Computed values

trigonal PbMoF6 (space group P312, trigonal)
functional: sX-LDA
maximum spin magnetic moment on a single atom: 1.805 μ_B